Calculated properties

Within GGA-PBE, InGaAlP3 (P3m1) (-2% biaxial strain in the (0001) plane) is found to have a conduction-band effective mass of 0.36 m₀.

Within r2SCAN+SOC, Be3HgS2Se2 (#25) (-2% (010) biaxial strain) is found to have a conduction-band effective mass of 0.31 m₀.

ordered In0.5Ga0.5S (#186) was studied in PBE+D3(BJ), where its conduction-band effective mass equals 0.17 m₀.

Within r2SCAN+D3(BJ), CsSrBr3 (cesium strontium bromide) (#62) is found to have a conduction-band effective mass of 0.36 m₀.

ordered Ga0.5Al0.5Sb (#156) was studied in r²SCAN, where its conduction-band effective mass equals 0.08 m₀.

Within GLLB-SC, ordered Cd0.5Zn0.5S (#156) is found to have a conduction-band effective mass of 0.18 m₀.

ordered AgBr0.5I0.5 (#12) (shear strain of +3.6% between the [010] and [100] directions) was studied in PBE+D3(BJ), where its conduction-band effective mass equals 0.18 m₀.

Within DFT-LDA, ordered Zr0.25Hf0.75O2 (#8) is found to have a conduction-band effective mass of 0.62 m₀.

W2Mo2Se7Te (P3m1) (-3% biaxial strain in the (0001) plane) was studied in GFN1-xTB (tight binding), where its conduction-band effective mass equals 0.64 m₀.

Within optB88-vdW, TiCl4 (P2/c) (on the lattice of HfCl4) (remark: doubtful) is found to have a conduction-band effective mass of 5.09 m₀.

YGa2BN4 (#6) was studied in GGA-PBEsol, where its conduction-band effective mass equals 0.22 m₀.

Within GGA-PBE, ordered In0.4Al0.6N (#166) (remark: doubtful) is found to have a conduction-band effective mass of 0.20 m₀.

Within rSCAN, Ga3Al3P5As (P3m1) (+1% biaxial strain in the (0001) plane, other dimensions held) is found to have a conduction-band effective mass of 0.32 m₀.

HfSi3C4 (P3m1) (at 3 GPa) was studied in GGA-PBEsol, where its conduction-band effective mass equals 0.42 m₀.

KLaTiO4 (P4/nmm) (+0.8% biaxial strain in the (001) plane) was studied in r²SCAN, where its conduction-band effective mass equals 0.88 m₀.

Within DFT-LDA, AlCuI3Br (#8) (P = 1 GPa) is found to have a conduction-band effective mass of 0.53 m₀.

Within r²SCAN, an atomically thin sheet of Sb2Ge3O9 (uniaxial ΔL/L_0 = +1% along the in-plane direction orthogonal to a shortest lattice vector) is found to have a conduction-band effective mass of 5.28 m₀.

Within GGA-PBEsol, TiWO5 (Pm) (+1% biaxial strain in the (001) plane) (remark: doubtful) is found to have a conduction-band effective mass of 0.73 m₀.

Within GGA-PBE, Li8PbO6 (octalithium plumbate) (#148) (-0.8% strain applied along the [0001] axis) is found to have a conduction-band effective mass of 0.70 m₀.

Hf2LuCsO6 (#38) (P = 1.5 GPa) was studied in GGA-PBEsol (remark: doubtful), where its conduction-band effective mass equals 0.92 m₀.

Within r²SCAN, ordered Cd0.5Hg0.5Te (#156) is found to have a conduction-band effective mass of 0.03 m₀.

Within DFT-LDA, ferroelectric LN (#161) (-2% strain applied along the [1-100] axis) (remark: doubtful) is found to have a conduction-band effective mass of 1.30 m₀.

Within RPBE, HfSiC2 (#156) (remark: doubtful) is found to have a conduction-band effective mass of 0.80 m₀.

Cu3TeS3Cl (#160) (-2.4% biaxial (10-10) strain at constant perpendicular cell length) was studied in PBE+D3(BJ), where its conduction-band effective mass equals 0.61 m₀.